hexagonal VSe (P-6m2, No. 187); DFT-HSE06; DOS within ~0.2 eV of EF: 0.528 states/eV per atom
L10 PdMn (P4/mmm, No. 123), +1% biaxial strain in the (001) plane; DFT-r2SCAN; strain perpendicular to the (001) plane: -1.393 %
orthorhombic GaSr2Si3 (Pmm2, No. 25); DFT-HSE06; cell volume per atom: 23.2 Å³ per atom
cubic Cd2AgSc (Fm-3m, No. 225), on the lattice of ScAgZn2; DFT-HSE06; calculated VBM–CBM gap: 0.00 eV
rhombohedral HfNa2SeO6 (R-3, No. 148); DFT-HSE06; lowest optical phonon frequency at Γ (imaginary shown as negative): 73.63 cm^-1
trigonal Ga3CuNi2 (P-3m1, No. 164); DFT (LDA); cell volume per atom: 11.8 Å³ per atom
trigonal ordered Ga0.25Al0.75Sb (P3m1, No. 156); DFT (LDA); cell volume per atom: 28.2 Å³ per atom
LaAu4ZnIn (I-4m2), on the lattice of SrAu4ZnIn; DFT-PBEsol; intrinsic resistivity at 300 K: 25.2 micro-ohm cm
rhombohedral SnPb2Cd2S5 (R3m, No. 160); DFT-r2SCAN; calculated direct band gap: 0.955 eV
orthorhombic Zr2SrBaO6 (Imm2, No. 44); DFT (LDA); electron effective mass: 0.65 m₀
BeCu2BrCl3 (Cm); GLLB-SC; calculated direct band gap: 4.509 eV
triclinic ZnCdMgSe3 (P1, No. 1); DFT-PBEsol; calculated VBM–CBM gap: 1.35 eV